Calculations on the potassium-carbon pair (K_i–C_O) in alpha-quartz SiO2 (P3221, no. 154) (charge 0, spin 1/2, about C1 symmetry, nucleus: O with 2 Si at 1.61 Å, 2.74 Å from the atom with the most spin) with PBEsol on HSE06 geometries yield an isotropic ¹⁷O hyperfine coupling a of -5.87 MHz, an axial ¹⁷O hyperfine coupling b (A∥ = a + 2b) of -1.87 MHz, a quadrupole coupling eQVzz/h of ¹⁷O of -4.92 MHz and a net spin on the atom (in its Voronoi cell) of 0.011 electrons.
Calculations on the lanthanum-lanthanum pair (La_Hf–La_Hf) in baddeleyite-type HfO2 (charge -1, spin 1/2, about C1 symmetry, nucleus: O with 3 Hf at 2.06 to 2.13 Å, 2.51 Å from the atom with the most spin) with DD-PBE0 on HSE06 geometries (remark: this charge is never the stable one) yield an isotropic ¹⁷O hyperfine coupling a of -17.6 MHz, an axial ¹⁷O hyperfine coupling b (A∥ = a + 2b) of -14.2 MHz and a net spin on the atom (in its Voronoi cell) of 0.082 electrons.